compound	symmetry	system	theory	remark	result
a-In–Ga–Zn–O with cation ratio In:Ga:Zn = 3:2:1	-	Ga atom (bonded to 4 O; 3.77 Å from the defect) at an O vacancy holding two H (charge +2; as one H on metal and a hydroxyl; the missing O was bonded to 2 In and 1 Zn; nearest metals In at 1.9 Å, Zn at 2.3 Å, In at 2.6 Å, Ga at 2.9 Å and Ga at 3.3 Å)	LAK on r2SCAN geometries	such values missed their lab check; a learned potential made the glass	⁷¹Ga quadrupolar coupling constant C_Q -15.5 MHz
amorphous Si₃N₄ with 4.3 NH₂ and 4.3 NH per 100 Å² of surface	-	reaction N-H* + Mo(NtBu)2(NMe2)2 → N-Mo(NtBu)(NHtBu)(NMe2)2* (Mo(NtBu)2(NMe2)2 = bis(tert-butylimido)bis(dimethylamido)molybdenum), cell footprint 2.33 nm²	HSE06-D3(BJ)//r2SCAN+rVV10	r2SCAN+rVV10 missed its lab check on barriers; a lower path may exist; its edge-sharing tetrahedra may be unusually reactive; one patch of a glass that a learned potential made; the slab has a lower form	reaction barrier from the adsorbed state 1.57 eV; transition-state level, with the zero of energy at the separated reactants 0.35 eV
the gas-phase dissociation TaCl2(OH) → TaCl(OH) + Cl	-	-	CCSD(T)//ωB97X-D3(BJ)	not checked against measurements; a ground state's spin is unsure	BDE(0 K) 4.88 eV
the gas-phase reaction NbF4(OH) → NbF4 + OH	-	-	ωB97M-V//PBE0-D3(BJ)	not checked against measurements	reaction enthalpy for bond cleavage at 298 K 412.3 kJ mol⁻¹; ΔG (298 K, 1 bar) 367 kJ mol⁻¹; ΔG (500 K, 1 bar) 335 kJ mol⁻¹; ΔG (700 K, 1 bar) 304 kJ mol⁻¹
InCl3 adsorbed on bare W(110)	-	coverage 0.88 per nm², reacted: split into In (on W) and 3 × Cl (on W), 3 In-Cl bonds opened	vdW-DF2	the same calculation in r2SCAN+rVV10 missed its lab check; counts from the monomer, though the vapour can be largely dimers	reactive adsorption energy from the gas (negative if exothermic) -4.43 eV
amorphous In-Ga-Zn oxide (In:Ga:Zn = 10:1:1)	-	interstitial H (charge 0; as H on metal; nearest metals Zn at 1.8 Å, In at 2.4 Å, Ga at 2.7 Å, In at 3.0 Å and Ga at 3.1 Å)	LAK on r2SCAN geometries	not checked against measurements; a learned potential made the glass; this form is never the stable one in HSE06	In, Ga and H hyperfine-induced ESR width (SD of the full spectrum about its centre) 22.2 mT; rms width of the whole ESR spectrum from In, Ga and H hyperfine coupling with the dominant nucleus omitted 12.5 mT; unpaired-spin participation ratio relative to the cell size (about 180 atoms) 0.028
gaseous (SiCl3)2O	-	name: hexachlorodisiloxane	binary-encounter-Bethe (BEB) theory on Hartree-Fock orbitals with an ωB97M-V threshold	-	maximum total electron-impact ionization cross section 22.7 Å²
β-Ga₂O₃	C2/m, No. 12	interstitial Mn (Mnᵢ), minimum-energy geometry along the jump path	HSE	a rival form or path lies close; the supercell may bias an open shell's anisotropy; not checked against measurements	minimum principal component of the elastic dipole tensor, charge state +2, Fermi level at the valence band maximum (positive for expansion) 12.1 eV; intermediate principal value of the elastic dipole tensor (positive = expansive) for charge state +2, Fermi level at the VBM 19.7 eV; largest eigenvalue of the defect force-dipole tensor at charge +2, with the Fermi level at the valence band edge (positive when the defect expands the lattice) 27.7 eV
the reactant complex of the gas-phase reaction Al(CH3)3 + Si(OH)3(Si(OH)3) → Al(Si(OH)3)(CH3)2 + Si(OH)3(CH3)	-	singlet; second reactant: a molecular model of an oxygen vacancy, which is an Si-Si bond; surface modeled: silica	PBE0-D3(BJ)//ωB97X-D3(BJ)	not checked against measurements	enthalpy relative to the separated reactants at 298 K -85.1 kJ mol⁻¹
ZnSe	F-43m	extrinsic stacking fault on (111)	r²SCAN	not checked against measurements	fault energy per unit area 18.6 mJ/m²; unrelaxed fault energy 19.0 mJ/m²
gas-phase dissociative ionization e⁻ + SiMeBr2 → SiMeBr⁺ + Br + 2 e⁻	-	-	PBE0-D3(BJ)//ωB97X-D3(BJ)	not checked against measurements	thermochemical threshold at 0 K 11.16 eV
outward migration of atomic hydrogen at the silicon-terminated (011) surface of IrSi	-	axes b < a < c, the most weakly bound atom of an adsorbed layer of 10.2 H atoms/nm² (8 per cell), with the others left on the surface, from its most stable site 2.15 to 4.3 Å deep to that up to 2.15 Å deep	r2SCAN+rVV10 on rescaled rev-vdW-DF2 geometries	not checked against measurements; a whole plane shifted sideways, so it may depend on the slab's size	ZPE-uncorrected overall barrier 0.45 eV
the reaction Al(CH3)F* → AlF* + CH3* on Mo(321)	-	-	rev-vdW-DF2	-	Al-C bond length in the transition state (breaking bond) 2.36 Å; ν_imag of the transition state (magnitude, slab frozen) 78 cm⁻¹; net QTAIM charge on the adsorbate in the transition state 0.00 e; ZPE difference between transition state and initial state -0.02 eV
neutral Sr atom interacting with a neutral Pt atom in vacuum	-	lowest-energy state found, zero impact parameter, as a function of c.m. collision energy	scalar-relativistic Hartree-Fock	not checked against measurements	internuclear separation at closest approach for E = 300 eV 0.955 Å; internuclear separation at closest approach for E = 1000 eV 0.713 Å; internuclear separation at closest approach for E = 3000 eV 0.521 Å
gas-phase ligand-exchange reaction CuCl + SiH(CH₃)₃ → CuH + SiCl(CH₃)₃	-	-	r2SCAN-D4//ωB97X-D3(BJ)	not checked against measurements	ΔH of reaction at 298 K -4.9 kJ mol⁻¹
a free-standing (111) film of 5 cation layers cut from polar orthorhombic (Pca21) ZrO2	-	polar axis c, with 1 H2O taken up on each face per 46 Å² cell	r2SCAN+rVV10	not checked against measurements; it may have no barrier to the lower form; sensitive to the arrangement of H; only metastable; the k-mesh can miss a band edge	depth of the bulk conduction band minimum below the vacuum level of the positive polar face 2.07 eV; χ (bulk CBM, P⁻ surface) 3.62 eV
bond scission of adsorbed CCH₂CH₂C that gives CCH₂CHC* and H* on ruthenium (0001)	-	-	rev-vdW-DF2	this method missed its lab check	ETS − EIS, with the adsorbed reactant as initial state 0.50 eV
dried a-SiO₂ with strained, exposed Si atoms and 1.4 free OH groups per nm²	-	N atom (bonded to 2 H and C, and to Si of the surface) of intact adsorbed aniline, coverage 0.69 × 10¹⁴ cm⁻²	r2SCAN ΔSCF on r2SCAN+rVV10 geometries	not checked against measurements; one small patch, and a learned potential made the glass; the surface is metastable, as it has a lower form	N 1s BE shift (ref. N bonded to 2 H and C in PhNH2 gas) 2.34 eV; initial-state part of the N 1s shift (relative to N bonded to 2 H and C in gaseous aniline) 3.15 eV; final-state (screening) part of the N 1s shift (relative to N bonded to 2 H and C in gaseous aniline) -0.81 eV
the gas-phase dissociative electron attachment e⁻ + BiS → Bi + S⁻	-	-	r2SCAN-D4//ωB97X-D3(BJ)	not checked against measurements	thermochemical threshold at 0 K 1.25 eV
gas-phase reaction Nb(CH3)3Cl2 → Nb(CH2)(CH3)Cl2 + CH4	-	-	ωB97M(2)//PBE0-D3(BJ)	the same calculation in ωB97M-V missed its lab check on main-group barriers	enthalpy barrier at 298 K for one step 141.0 kJ mol⁻¹
polar orthorhombic (Pca21) ZrO2 with La on 3.12% of the cation sites, Ga on 3.12% of the cation sites and compensating vacancies on 1.56% of the O sites	-	stress-free, one quasi-random Zr30LaGaO63 cell	GGA-PBEsol	not checked against measurements	mean high-frequency relative permittivity 5.49
gas-phase ion-pair formation e⁻ + BH(NMe3) → BH⁻ + NMe3⁺ + e⁻	-	-	ωB97M-V//ωB97X-D3(BJ)	not checked against measurements; a ground state's spin is unsure	thermochemical threshold at 0 K 8.64 eV
transition state of the gas-phase silylation Ir(acac)(CO)2 + SiH4 → Ir(SiH3)(CO)2 + Hacac	-	singlet path, step 1 of 2; Hacac: acetylacetone (enol), acac: acetylacetonate	ωB97X-D3(BJ)	-	magnitude of the imaginary wavenumber 189 cm⁻¹; length of the additional Ir-H bond between the two reactants 1.88 Å; Mayer bond order (MBO) of the additional Ir–H bond linking the reactants 0.24; net charge of the first reactant fragment from Hirshfeld population analysis 0.03 e
Ti solutes at the symmetric Σ11 (113)[1-10] tilt boundary in fcc Ir	-	substitutional at Ir site, 2.72 solute atoms/nm²	PBEsol + spin-orbit coupling + Landauer transport	the same calculation in r2SCAN missed its lab check on pure metals' clean boundaries; the solute hardly binds there; the solute's site lies off the boundary plane; may not be converged	excess specific resistance relative to the clean boundary 0.184 fΩ m²; RA 0.513 fΩ m²; average reflection probability R 49.8 %; specific Landauer conductance (per unit area) 0.9720 ×10¹⁵ S/m²
amorphous In-Ga oxide (In:Ga = 1:1)	-	O atom (neighbours In at 2.00 Å (which has 4 O), In at 2.04 Å (5 O)), defect-free, quenched sample 4, 1 eV broadening, energy scale calibrated to ZnO's measured peak	r2SCAN with a full core hole	such values missed their lab check; a learned potential made the glass	onset energy of the oxygen K-edge NEXAFS spectrum at the 0.25 Mb level 529.95 eV; E_centroid (O K-edge XAS, 528–548 eV) 538.27 eV; photon energy of the 1st of 5 absorption maxima at the oxygen K edge 532.2 eV; O K-edge absorption peak energy (2nd of 5 peaks) 534.2 eV; O K-edge absorption peak energy (3rd of 5 peaks) 536.2 eV; O K-edge XAS peak position (4th of 5 peaks) 538.7 eV
organosilicate glass (SiCOH) with two methyl groups to three Si (modelled as Si27C18O45H54)	-	reaction Si-CH3 + NH3 → Si-NH2 + CH4 of one molecule with one Si-CH3 bond, at one 1.84 Å bond picked as typical, with the attacked Si bonded to 3 O and 1 C, and the leaving C to 3 H and 1 Si at angles of 109°, 111° and 113° to the bond, with the molecule beside it, before it reacts	r2SCAN+rVV10	the glass is a bond-switching model	Si···C separation of the attacked centre and the leaving atom 1.83 Å; Si–N distance (attacked atom to the molecule's N) 3.63 Å; N–H distance (N from the molecule, H the transferred atom) 1.02 Å; distance between the leaving C and the transferred H 3.25 Å
gaseous Fe(CO)3⁻	-	doublet, anion of: tricarbonyliron	PBE0-D3(BJ)//ωB97X-D3(BJ)	a ground state's spin is unsure	quartet-state electronic energy with respect to the doublet state 0.31 eV
the reaction AlF2I* → AlFI* + F* on Al/Ni-terminated NiAl(110)	-	-	r2SCAN+rVV10//rev-vdW-DF2	this method puts whole depositions too far uphill; a bond is so stretched that an adsorbate may be little more than its pieces	reaction energy with each species adsorbed separately 0.99 eV
carbon substituted for silicon near the interface of SiO₂ with the (1-100) face of 4H-SiC	-	in 4H-SiC, 2.0 Å from interface 1, site coordinated by 4 C	HSE	one site in one model	net spin polarization N↑ − N↓ in charge state 0 0.00 Bohr magnetons; minimum bond length at the C atom (C–C bond), charge state 0 1.656 Å; IAO-based partial atomic charge on C at total charge 0 0.10 e
aniline adsorbed on bare MgO(100)	-	coverage 0.71 × 10¹⁴ cm⁻², molecular state	RPBE-D3//r2SCAN+rVV10	-	binding energy to the surface (negative if bound) -1.02 eV
gaseous RuF	-	name: ruthenium monofluoride	B2GP-PLYP-D3(BJ)//ωB97X-D3(BJ)	not checked against measurements; includes a large, rough spin-orbit shift	IE_v 8.31 eV; adiabatic ionization energy (AIE) 8.21 eV; adiabatic electron affinity 1.32 eV
the reaction CH2C(O)CHC(O)O* → CH2C(O)CHCO* + O* on Cu(111)	-	-	optB88-vdW//rev-vdW-DF2	not checked against measurements	reaction energy with each species adsorbed separately 0.95 eV